* α-quartz silicon(IV) oxide, C atom occupying an O lattice site (C_O), in its lowest form at each charge: HSE (remark: the supercell may bias an open shell's anisotropy; not checked against measurements) dE_f/dε for biaxial strain in the (001) plane, tension positive, q = 0 -47 meV/%, rate of change of the formation energy with uniaxial-stress tensile strain along [100], q = 0, lowest value over orientations -50 meV/%, maximum ∂E_form/∂ε over orientations, uniaxial tension along [100] with lateral relaxation, charge state 0 -7 meV/%
* a-InGaZnO4 model prepared by cooling at 3 K/ps, interstitial H (charge 0; as H on metal; nearest metals In at 2.0 Å, Ga at 2.1 Å, Ga at 2.7 Å, Ga at 2.7 Å and In at 2.8 Å): LAK on r2SCAN geometries (remark: not checked against measurements; a learned potential made the glass; the structure isn't a minimum in HSE06; this form is never the stable one in HSE06) overall ESR hyperfine broadening from In, Ga and H nuclei (standard deviation σ) 28.7 mT, standard deviation of the complete electron paramagnetic resonance line shape from hyperfine coupling to all indium, gallium and hydrogen nuclei but the single largest contributor 20.3 mT, normalized participation ratio of the spin density (~170-atom cell) 0.033
* unimolecular decomposition ZrH2Cl⁻ → H⁻ + ZrHCl in vacuum: ωB97M-V//ωB97X-D3(BJ) (remark: not checked against measurements; a ground state's spin is unsure) ΔE_diss(0 K) 3.43 eV
* gallium monoarsenide (GaAs) [F-43m, no. 216], slip by 1/6[11-2] on (111), in the glide set, under 2% compressive biaxial strain in the plane: PBEsol on r2SCAN geometries (remark: not checked against measurements) unstable stacking energy, atoms relaxed only perpendicular to the fault plane 1375 mJ/m², generalised stacking fault energy at complete slip, with relaxation restricted to the normal direction 35.0 mJ/m²